DFT results

exit-channel complex of the gas-phase WH(CH$_3$)$_5$ + BH$_3$ → WH$_2$(CH$_3$)$_4$ + BH$_2$CH$_3$ ligand exchange, calculated as a singlet by ωB97X-D3(BJ) => tungsten–carbon distance for the bond that the reaction cleaves 3.77 Å, W-C MBO (bond broken on reaction) 0.00, boron–hydrogen distance for the bond that the reaction cleaves 1.29 Å, B-H MBO (bond broken on reaction) 0.54, tungsten–hydrogen distance for the bond that the reaction forms 1.89 Å, W-H Mayer bond order (bond formed by the reaction) 0.40
the gas-phase ligand exchange WO(CH3)3F + Al(CH3)3 → WO(CH3)4 + Al(CH3)2F by ωB97X-D3(BJ) => length of the new tungsten–carbon bond in the first reaction product 2.15 Å, first-product Mayer bond order for the newly created W–C bond 1.01, net atomic charge of W in the first product by Hirshfeld partitioning 0.75 e, new Al–F bond length in the second product 1.67 Å, Mayer bond order of the new Al-F bond in the second product 1.06, charge on the aluminum centre in the second product by Hirshfeld partitioning 0.65 e